First-principles data

the TiTaGeSi3 (100) surface (space group C2, No. 5) (6.4 Å thick layer) was studied in PBE, where its work function φ equals 4.25 eV.